monoclinic AuAg2TlTe2 (C2/m, #12), (001) face by r²SCAN+rVV10 -> ionization energy 3.63 eV
tetragonal PdCs2Br4 (I4/mmm, #139), (101) face by r²SCAN+rVV10 -> ionization energy 5.61 eV
YSbSe (I4/mmm), (110) surface by r²SCAN+rVV10 -> ionization energy 4.43 eV
Cs2PdPt2O4 (C2/m), (001) surface by r²SCAN+rVV10 -> ionization energy 1.86 eV